DFT results

compound	case	method	calculated band gap [eV]	experiment
A7 P	biaxial ε∥ = -1%, (0001) plane	r2SCAN+rVV10	0.00	unstrained P (black phosphorus): band gap 0.3 eV (layered)